| Compound | Case | Method | Remark | Co 2p3/2 binding energy (referenced to the Fermi level, calibrated to one measured line) [eV] |
|---|---|---|---|---|
| clean Co(0001) surface | surface Co atom (bonded to 9 Co, and to N of the adsorbate; 0.2 Å above the adsorbate-free surface's top heavy atom) beside intact adsorbed BuNH2, coverage 1.19 per nm² | RPBE ΔSCF on r2SCAN+rVV10 geometries | its lab check passed, but had no case like this; its calibration, in a metal, may not carry over; about the mean of a spin-split line | 778.19 |